{"formula": "GdPaO4", "sg": "R-3m", "case": "U: 5, valence: 3", "xc": "r2SCAN+U, with Gd³⁺ and U = 5 eV", "remark": "with that U on Gd alone", "band gap with the 4f electrons by r2SCAN+U [eV]": 3.62}
{"formula": "K5Ag6TbCu2F32", "sg": "P2", "case": "U: 5, valence: 3", "xc": "r2SCAN+U, with Tb³⁺ and U = 5 eV", "band gap with the 4f electrons by r2SCAN+U [eV]": 1.80}
{"formula": "Gd3In5O12", "sg": "P-3m1", "case": "U: 5, valence: 3", "xc": "r2SCAN+U, with Gd³⁺ and U = 5 eV", "band gap with the 4f electrons by r2SCAN+U [eV]": 1.66}